DFT results

Within r²SCAN, BiCu7O12 (space group Im-3, No. 204) is found to have a Bader volume averaged over Bi sites of 14.7 Å³, a Bader volume averaged over Cu sites of 7.9 Å³ and a Bader volume averaged over O sites of 10.2 Å³.

Within r²SCAN, CsRbAt2O6 (space group Pm, No. 6) is found to have a Bader volume averaged over Cs sites of 30.7 Å³, a Bader volume averaged over Rb sites of 24.9 Å³, a Bader volume averaged over At sites of 16.4 Å³ and a Bader volume averaged over O sites of 16.2 Å³.

BaAg2Br4 (space group I-42d, No. 122) was studied in r2SCAN+rVV10, where its Bader volume averaged over Ag sites equals 23.6 Å³, its Bader volume averaged over Ba sites equals 26.5 Å³ and its Bader volume averaged over Br sites equals 35.1 Å³.

Ag2Mo3Te3O16 (space group C2, No. 5) was studied in r²SCAN, where its Bader volume averaged over Ag sites equals 19.6 Å³, its Bader volume averaged over Mo sites equals 9.1 Å³, its Bader volume averaged over Te sites equals 17.3 Å³ and its Bader volume averaged over O sites equals 14.0 Å³.

Within r2SCAN+rVV10, TaNb2Se4S2 (space group Cm, No. 8) is found to have a Bader volume averaged over Ta sites of 13.1 Å³, a Bader volume averaged over Nb sites of 13.6 Å³, a Bader volume averaged over Se sites of 26.2 Å³ and a Bader volume averaged over S sites of 24.2 Å³.

Sc2VGaC (space group P4/mmm, No. 123) was studied in r²SCAN, where its Bader volume averaged over Sc sites equals 11.0 Å³, its Bader volume averaged over V sites equals 14.2 Å³, its Bader volume averaged over Ga sites equals 29.2 Å³ and its Bader volume averaged over C sites equals 15.1 Å³.

Within r²SCAN, La2Ni3RhGe4 (space group P-4m2, No. 115) is found to have a Bader volume averaged over La sites of 20.4 Å³, a Bader volume averaged over Ni sites of 14.6 Å³, a Bader volume averaged over Rh sites of 19.3 Å³ and a Bader volume averaged over Ge sites of 17.5 Å³.

Within r²SCAN, Rh2NiSn (space group I4/mmm) is found to have a Bader volume averaged over Rh sites of 16.1 Å³, a Bader volume averaged over Ni sites of 11.2 Å³ and a Bader volume averaged over Sn sites of 14.4 Å³.

Within r2SCAN+rVV10, YInTe2 (space group Amm2) is found to have a Bader volume averaged over Y sites of 16.9 Å³, a Bader volume averaged over In sites of 22.7 Å³ and a Bader volume averaged over Te sites of 37.3 Å³.

Y4AgZn3 (space group R-3m, No. 166) was studied in r²SCAN, where its Bader volume averaged over Y sites equals 17.5 Å³, its Bader volume averaged over Ag sites equals 30.6 Å³ and its Bader volume averaged over Zn sites equals 27.7 Å³.

Within r²SCAN, IrPtB (space group P21/m, No. 11) is found to have a Bader volume averaged over Ir sites of 16.2 Å³, a Bader volume averaged over Pt sites of 16.4 Å³ and a Bader volume averaged over B sites of 5.7 Å³.

TiRuRh6 (space group P4/mmm) was studied in r²SCAN, where its Bader volume averaged over Ti sites equals 8.9 Å³, its Bader volume averaged over Ru sites equals 13.6 Å³ and its Bader volume averaged over Rh sites equals 14.7 Å³.